First-principles data

formula	symmetry	system	method	remark	strain derivative of the defect formation energy, dE_f/dε, for biaxial tension in the (001) plane, q = +1, EF at the VBM [meV/%]	formation energy change per unit tensile strain under [100] uniaxial stress, q = +1, EF at the valence band maximum [meV/%]
HfZrO4	Pc	Ga on Hf's site next to N on O's site, an ordered alloy, in its lowest form at each charge	r2SCAN meta-GGA	the supercell may bias an open shell's anisotropy; not checked against measurements	-37	-3
monoclinic hafnium oxide	-	In_Hf-F_O associate, charge-state-specific ground-state geometry	HSE06 hybrid DFT	the supercell may bias an open shell's anisotropy; not checked against measurements	-39	-8